[ωB97M(2)//PBE0-D3(BJ)] gas-phase reaction IrF3 + SiH4 → IrHF2 + SiH3F (remark: not checked against measurements): reaction enthalpy at 298 K = -215.0 kJ/mol